Computed values

With DFT-PBEsol, we obtain for a neutral C self-interstitial in Hf3CN2 in P2_1/m (24 atoms per supercell) a mean density of states in a window of roughly ±0.4 eV centred on EF of 0.213 states/eV per atom.

With optB88-vdW, we obtain for As substituting for Te in PtTe2 in P-3m1 (1 in 18) a mean density of states in a window of roughly ±0.4 eV centred on EF of 0.357 states/eV per atom.

With DFT (LDA), we obtain for Sr2VTaO6 in P4/mmm a mean density of states in a window of roughly ±0.4 eV centred on EF of 0.260 states/eV per atom, a spin polarisation in the vicinity of the Fermi level of 53.32 % and a largest single-site spin moment (m_max) of 1.517 μB.

With DFT (r2SCAN), we obtain for Cr substituting for Mo in Mo in Im-3m (1 in 32) a mean density of states in a window of roughly ±0.4 eV centred on EF of 0.606 states/eV per atom.